Computed values

formula & system & method & 50% quantile of the κ_L-weighted phonon frequency distribution [cm-1] \\
\hline
NASICON-type TlZr2(PO4)3 & at 300 kelvin & r2SCAN & 118 \\